Simulation summary

Formula; Case; Functional; Remark; Most stable defect charge state with the Fermi energy at the top of the silicon valence band [e]; Defect charge state with the Fermi level at the Si conduction band edge [e]
vacancy on the Si site near the interface of the HfO2/SiO2 layers on Si(110); 2.7 Å into the Si from interface 4, the lower (110) face of Si against SiO2, at a site bonded to 4 Si; HISS; "one site in one model; shallow levels aren't counted; a nearby site is lower; a lower state of another sort isn't counted"; 2; -1
a Si dangling bond (backed by two Si and one O) with added S near the interface of HfO2 on Si(001); 0.5 Å into the Si from interface 1, the upper (001) face of Si against HfO2; HSE06; "one site in one model; shallow levels aren't counted; a lower structure may be missing; the passivant also bonds to other atoms; the defect moves or rebonds away from this site"; 1; -1